We ran r2SCAN meta-GGA on Cs3Bi(AsO4)2 in P-3m1 and found that its formation energy is -1.69 eV per atom.

When Sr2Sc2O5 in P4/mmm is calculated with r2SCAN meta-GGA, the electron density of states mass is 0.78 m_e, the effective density of conduction states at 300 K is 1.7e+19 per cm³, the distance to the next conduction band is 2.68 eV, the hole mass is 1.3 m_e, the hole density of states mass is 2.4 m_e and the effective density of valence states at 300 K is 9.1e+19 per cm³.

We ran r2SCAN meta-GGA on Sc3In2Al in P4/mmm and found that its nearest neighbours (Sc–Al) is 2.99 Å and its nearest neighbours (Sc–In) is 3.13 Å.

We ran r2SCAN meta-GGA on Ba2Pt4AuGe3 in P-4m2 and found that its plasma frequency is 4.08 eV, its rms Fermi velocity is 5.33 ×10⁵ m/s, its resistivity times mean free path is 16.5 ×10⁻¹⁶ Ω m², its lowest plasma frequency is 2.55 eV, its highest plasma frequency is 4.67 eV and its resistivity times mean free path along best axis is 12.7 ×10⁻¹⁶ Ω m².